DFT results

- dimerized Si(100) (2×1) with a single F chemisorbed on every dimer atom, one impact of a neutral 50 eV Ar atom, normal incidence aimed 1.28 Å from F and 1.26 Å from Si, the first 1.5 Å above the top and the second at the top, slab at 0 K: r²SCAN molecular dynamics (remark: not checked against measurements; not converged with the k-mesh; one trajectory, not a mean) number of the slab's bonds left broken (between the atoms that remain, after relaxing) 9, number of new bonds in the slab (between the atoms that remain, after relaxing) 13
- uncovered MgO(100) substrate, one impact of a neutral 25 eV Ar atom, incident along the normal, on a line that passes 0.62 Å from O at the top and 1.48 Å from Mg at the top, slab at 0 K: r²SCAN molecular dynamics (remark: not checked against measurements; one trajectory, not a mean) number of the slab's bonds left broken 0.00
- Mo(110), with half a layer of O in threefold hollows (2×1), one impact of a neutral 50 eV Ar atom, incident at 75° from the normal, on a line that passes 1.74 Å from O 1.1 Å above the top and 1.92 Å from O 1.1 Å above the top, slab at 0 K: r²SCAN molecular dynamics (remark: not checked against measurements; one trajectory, not a mean) number of the slab's bonds left broken (between the atoms that remain, after relaxing) 2, number of new bonds in the slab (between the atoms that remain, after relaxing) 2
- bare Ge(100), with buckled dimers (p(2×2)), one impact of a neutral 25 eV Ar atom, incident along the normal, on a line that passes 1.00 Å from Ge 1.6 Å below the top and 1.57 Å from Ge 3.0 Å below the top, slab at 0 K: r²SCAN molecular dynamics (remark: not checked against measurements; not converged with the k-mesh; one trajectory, not a mean) number of the slab's bonds left broken (between the atoms that remain, after relaxing) 6, number of new bonds in the slab (between the atoms that remain, after relaxing) 10
- amorphous SiO₂ with fluorine, reconstructed, one impact of a neutral 25 eV Xe atom, at normal incidence onto a 0 K slab, aimed 0.1 Å from the highest Si, flight line 0.89 Å from F (height 0.8 Å above the top) and 0.10 Å from Si (depth 0.4 Å below the top): r²SCAN molecular dynamics (remark: not checked against measurements; one trajectory, not a mean; a learned potential made the glass) number of the slab's bonds left broken (between the atoms that remain, after relaxing) 1, number of new bonds in the slab (between the atoms that remain, after relaxing) 2
- GaN(0001), with three Cl for every four top Ga atoms, one impact of a neutral 15 eV Ar atom, incident along the normal, aimed at a point 0.1 Å from the middle of the widest gap between the top atoms, on a line that passes 0.89 Å from Ga 0.1 Å below the top and 0.96 Å from N 0.7 Å below the top, slab at 0 K: r²SCAN molecular dynamics (remark: not checked against measurements; one trajectory, not a mean) number of the slab's bonds left broken 0.00